Simulation summary

With HSEsol, we obtain for tetragonal ZnCuLiTe2 (P-4m2) a formation enthalpy of -0.57 eV/atom.

With r²SCAN, we obtain for monoclinic chromium(III) carbodiimide (C2/m) a theoretical smallest direct band-gap energy Eg,dir of 1.71 eV.

Calculations on CaAl2Si2-type Mg2BaAs2 with r²SCAN yield a density ρ of 4.13 g/cm3, a signed distance to the hull of all other phases (positive above) of -123 meV/atom and a cohesive energy of the solid of 3.39 eV/atom.

With r2SCAN+rVV10, we obtain for KNaSi8 (P21/c) a formation enthalpy of 0.03 eV/atom.